| Formula | Space group | Case | Theory | C<sub>Q</sub>(¹¹⁵In) [MHz] | Voronoi atomic spin population ρ [electrons] |
|---|---|---|---|---|---|
| bixbyite In2O3 | Ia-3 | interstitial N, charge +2, spin 1/2, about C1 symmetry, nucleus: In with 5 O at 2.08 to 2.20 Å, 3.49 Å from the atom with the most spin | PBEsol on HSE06 geometries | 142 | 0.003 |